Computed values

| Compound | Space group | System | Theory | Remark | Result |
|---|---|---|---|---|---|
| As2Se3 (diarsenic triselenide) | C2/m | neutral arsenic vacancy (3-fold site), 30-atom cell, As-rich | rev-vdW-DF2 | doubtful: the cell's symmetry or starting geometry may have kept it from a lower structure | ΔEf 2.1 eV |
| RuMoV (001) surface | P4/nmm | 9.2 Å film | PBEsol | - | workfunction 4.2 eV |